First-principles data

We ran PBE on Te-site Bi (Bi_Te) (site 3 of 6) in ZnHg2Te3 in P1, triclinic (substituted fraction x = 1/12) and found that its calculated ε(lowest unoccupied) − ε(highest occupied) is 0.000 eV.

We ran WC on Ga2AlAsSb2 in P21 and found that its calculated ε(lowest unoccupied) − ε(highest occupied) is 0.000 eV.

When a neutral As vacancy (V_As) (site 1 of 3) in ordered GaSb0.5As0.5 in P3m1, trigonal (calculated in a cell of 36 atoms) is calculated with WC, the calculated ε(lowest unoccupied) − ε(highest occupied) is 0.000 eV.

We ran HSE06 on a neutral Pd vacancy in a sheet of PdTa2Se5 (32-atom cell) (remark: doubtful: the step to a band edge, which was taken from another method's bands, may not hold here) and found that its calculated ε(lowest unoccupied) − ε(highest occupied) is 0.000 eV.

When ordered Cd0.5Hg0.25Zn0.25Se in P3m1, trigonal is calculated with PBEsol+D3, the calculated ε(lowest unoccupied) − ε(highest occupied) is 0.109 eV.

When BiSbAs2O10 in P-1, triclinic is calculated with SCAN, the calculated ε(lowest unoccupied) − ε(highest occupied) is 1.320 eV.

When a neutral Ga vacancy (V_Ga) (site 2 of 3) in Al3Ga3PSb5 in P3m1, trigonal (calculated in a cell of 36 atoms) is calculated with PBE+D4, the calculated ε(lowest unoccupied) − ε(highest occupied) is 0.000 eV.

When a neutral As antisite on the In site (As_In) (site 2 of 4) in ordered In0.8Ga0.2As0.8Sb0.2 in Cm, monoclinic (calculated in a cell of 30 atoms) is calculated with PBE+D3(BJ), the calculated ε(lowest unoccupied) − ε(highest occupied) is 0.000 eV.

When a neutral As vacancy (V_As) in gallium arsenide in Cmc21, orthorhombic ((10-10)-oriented, in-plane biaxial strain of +1%, supercell size 32 atoms) is calculated with HSE06, the calculated ε(lowest unoccupied) − ε(highest occupied) is 0.000 eV.

We ran HSE06 on Mn substituting for Zn (site 4 of 4) in MgCdZn4O6 in P1 (1 in 8) and found that its calculated ε(lowest unoccupied) − ε(highest occupied) is 1.264 eV, its total spin moment ms of the cell is 4.998 μB and its largest atomic spin magnetic moment is 4.493 μB.

We ran HSE06 on P substituting for Si in epsilon-FeSi in P213 (25% P) and found that its calculated ε(lowest unoccupied) − ε(highest occupied) is 0.097 eV, its total spin moment ms of the cell is 1 μB and its largest atomic spin magnetic moment is 1.185 μB.

When a neutral Si vacancy (V_Si) (site 4 of 4) in Ge2Si in P3m1, trigonal (calculated in a cell of 48 atoms) is calculated with PBE0 (remark: doubtful: the moment doesn't fit the electron count, so bands are partly filled on this k-mesh), the calculated ε(lowest unoccupied) − ε(highest occupied) is 0.000 eV, the total spin moment ms of the cell is 0.999 μB and the largest atomic spin magnetic moment is 0.212 μB.

When ordered Sn1.5Si7.5Ge8Sb in Cm, monoclinic (intermediate pair) is calculated with LDA, the calculated ε(lowest unoccupied) − ε(highest occupied) is 0.000 eV.

We ran HSEsol on K2PdCl4 in P4/mmm (under +0.75% of biaxial strain in the (001) plane) and found that its calculated ε(lowest unoccupied) − ε(highest occupied) is 3.179 eV.

When the neutral H interstitial (H_i) in sodium iron trifluoride in Cmcm, orthorhombic (calculated in a cell of 30 atoms) is calculated with HSE06, the calculated ε(lowest unoccupied) − ε(highest occupied) is 0.830 eV, the total spin moment ms of the cell is 23 μB and the largest atomic spin magnetic moment is 3.512 μB.

We ran PBE+D3(BJ) on a neutral Zr interstitial in Hf3ZrSe8 in C2/m (24-atom cell) and found that its calculated ε(lowest unoccupied) − ε(highest occupied) is 0.000 eV.

We ran LDA on Sn-site In (In_Sn) in SnPb2Se3 in P-1, triclinic (substituted fraction x = 1/4) and found that its calculated ε(lowest unoccupied) − ε(highest occupied) is 0.000 eV.

We ran PBEsol on Cd2SrAs2 in P-3m1, trigonal (+1.2% biaxial strain in the (0001) plane, indexed on the ordered cell) and found that its calculated ε(lowest unoccupied) − ε(highest occupied) is 0.145 eV.

We ran PBE on Zr substituting for Nb (site 4 of 4) in Nb6AsP5 in C2 (1 in 30) and found that its calculated ε(lowest unoccupied) − ε(highest occupied) is 0.000 eV.

We ran LDA on a neutral C vacancy (V_C) (site 3 of 6) in SnSi5C6 in P3m1, trigonal (calculated in a cell of 48 atoms) and found that its calculated ε(lowest unoccupied) − ε(highest occupied) is 0.000 eV.

We ran PBEsol on kesterite CZTSe ((001) biaxial strain, ε∥ = +2.4%) (remark: doubtful: the k-points may have missed a band edge, or a crossing of bands) and found that its calculated ε(lowest unoccupied) − ε(highest occupied) is 0.037 eV.

We ran PBEsol on a neutral Si vacancy (V_Si) (site 1 of 5) in Sn3Ge4Si5 in P3m1, trigonal (calculated in a cell of 36 atoms) and found that its calculated ε(lowest unoccupied) − ε(highest occupied) is 0.000 eV.

When S-site As (As_S) in wurtzite cadmium sulphide in P63mc, hexagonal (25% As doping, -0.8% biaxial strain in the (0001) plane) is calculated with r2SCAN, the calculated ε(lowest unoccupied) − ε(highest occupied) is 0.000 eV.

We ran r2SCAN+rVV10 on a neutral Ge vacancy (V_Ge) (site 2 of 3) in Ge3Si11 in Cm, monoclinic (calculated in a cell of 56 atoms) and found that its calculated ε(lowest unoccupied) − ε(highest occupied) is 0.000 eV.